Calculated properties

* NbAmCa<sub>2</sub>O<sub>6</sub> (space group Pc, no. 7): r²SCAN electron effective mass m<sub>e</sub>* at 2° from the (001) normal 4.8 m_e, m<sub>e</sub>*[010] 7.8 m_e, m<sub>e</sub>* (2° from [100]) 20 m_e
* RbC3O3N7 (space group Pca21): r²SCAN electron mass parallel to the c-axis 6.8 m_e, electron mass parallel to the a-axis 9.3 m_e
* CsMgUBr6 (space group P-31c): r2SCAN+U in-plane (ab) electron effective mass 4.2 m_e
* RbOsBr6 (space group R-3m): r2SCAN+rVV10 in-plane (ab) electron effective mass 5.6 m_e, electron mass parallel to the c-axis 7.3 m_e